{"formula": "the reaction CFO* → CF* + O* on Rh(100)", "xc": "r2SCAN+rVV10//rev-vdW-DF2", "remark": "not checked against measurements", "reaction energy for separately adsorbed reactants and products [eV]": -0.13}